DFT results

Task: estimate the HSE06 result for a Si dangling bond (backed by two Si and one O) near the interface of SiO2 on Si(001) (1.3 Å into the Si from interface 1) (remark: one site in one model; this method failed its lab check).
Answer: effective correlation energy U (charge 0) 0.94 eV